Calculated properties

Task: estimate the PET-OMAD-S (machine-learned potential) result for GaAlN2 (P3m1) (at 3 GPa).
Answer: volume 11 Å³ per atom

Task: estimate the MACE-MPA-0 (machine-learned potential) result for HfRu2Si2 (I4/mmm).
Answer: volume 16 Å³ per atom